Task: estimate the PET-OMat-S (machine-learned potential) result for monoclinic WGeO$_{4}$ in P2/c, monoclinic.
Answer: energy relative to the Pnna phase 82.59 meV/atom